Calculated properties

HSE06 hybrid DFT run on Li4BeO2(O2) (Cmcm, #63) finished: formation energy = -1.7 eV per atom
DFT (PBE) run on NaEu3O2F3 (R3m) finished: volume = 16 Å³ per atom